[r²SCAN+rVV10] PbAt2 in P6_3mc, no. 186, +2.4% uniaxial strain along [11-20]: average lateral strain = -0.781 %
[r²SCAN] LaKS2 in R-3m, no. 166, +1.5% uniaxial strain along [1-100]: average lateral strain = -0.400 %